Simulation summary

GLLB-SC predicts that MgLi2Br4 (Cmmm, #65) (uniaxial strain ∥ [010]: +1.6%, transverse dimensions constant) has a computed bandgap of 7.9 eV.

r2SCAN0 gives BaAg2SiS3Se (P1) a computed bandgap of 2.8 eV.

hybrid DFT (HSE06) predicts that TiMoSSe3 (Pm, #6) (constrained to the HfTiSSe3 lattice) has a computed bandgap of 0.0 eV.

LAK gives Ga4In3P6As (Cm, #8) (-2.25% equibiaxial strain in (100), other strain components zero) a computed bandgap of 2.0 eV.

hybrid DFT (HSE06) gives ordered Cd0.5Zn0.5O (I-42d, #122) a computed bandgap of 1.4 eV.

HISS predicts that ordered Hf0.5Zr0.5B2 (P6/mmm, #191) (-3% equibiaxial strain in (10-10), other strain components zero) has a computed bandgap of 0.0 eV.

hybrid DFT (HSE06) gives ordered SrZr0.5Ti0.5O3 (P21/c, #14) a computed bandgap of 4.2 eV.

DSH predicts that C2N2Te (Cmce) has a computed bandgap of 5.8 eV.

HSE03 gives AgBC4N4 (silver tetracyanoborate) (P-43m, #215) a computed bandgap of 5.8 eV.

r2SCAN0 predicts that ScCsS2 (R-3m, #166) has a computed bandgap of 3.6 eV.

DFT-PBEsol predicts that Au2TlKI4 (I222, #23) has a computed bandgap of 2.1 eV.

TASK predicts that C3S8 (P-1, #2) (2 GPa) has a computed bandgap of 1.6 eV.

hybrid DFT (HSE06) predicts that CsTaBr6 (cesium hexabromotantalate(V)) (C2/m, #12) has a computed bandgap of 3.1 eV.

TASK predicts that BiCaS2Br (C2/m, #12) has a computed bandgap of 3.0 eV.

DFT (r2SCAN) gives Ag2Ni4Mg5Li7 (Cm, #8) (under biaxial strain of +1% in the (001) plane) a computed bandgap of 0.0 eV.

rev-vdW-DF2 gives B3N2Sb (Fmm2) a computed bandgap of 0.0 eV.

TASK predicts that a two-dimensional structure of ReWSeS3 (+2% uniaxial strain along the shortest lattice vector, other dimensions fixed) has a computed bandgap of 0.0 eV.

LAK predicts that Sn4CoAuPd2 (P-3m1, #164) has a computed bandgap of 0.0 eV.

PBEsol+D3 predicts that ordered Hg0.4Zn0.6Se (R3m, #160) has a computed bandgap of 0.0 eV.

DFT (r2SCAN) predicts that ordered RuNi3Si1.5Ge0.5 (Pm, #6) (under biaxial strain of -0.5% in the (100) plane) has a computed bandgap of 0.0 eV.

PBE0 predicts that GeI3 (R-3, #148) (8 GPa) has a computed bandgap of 2.7 eV.

OFR2 predicts that Mo5Ta3 (Imm2, #44) (under biaxial strain of +1% in the (100) plane) has a computed bandgap of 0.0 eV.

rMS-RPBEl predicts that SnMnGe (I4mm, #107) (↑↑↓↓) has a computed bandgap of 0.0 eV.

hybrid DFT (HSE06) predicts that Ta2S5 (Cmmm, #65) has a computed bandgap of 0.0 eV.